[GGA-PBEsol] hydroxylated α-cristobalite SiO2(101) (single silanols, 4.9 OH/nm²), band of the bend of CH bonded to two C and Hf (the highest in wavenumber of 5 such; 2 modes per cell) at the reacting site after the step O-H* + Hf(MeCp)2Me(OMe) → O-Hf(MeCp)2(OMe)* + CH4, cell area 1.6 nm² (remark: such values missed their lab check in r2SCAN+rVV10; the product may have lower forms): intensity-weighted band centre (harmonic) = 1211 1/cm
[r2SCAN meta-GGA] elemental silicon-I, (C(i)–Te(Si)) defect complex, charge +2, C1 symmetry, local vibrational mode: the 5th highest of 5, mostly of atoms other than the defect's C: vibrational frequency in the harmonic approximation = 529 1/cm, harmonic frequency with ¹³C substituted for ¹²C at the defect C atom = 529 1/cm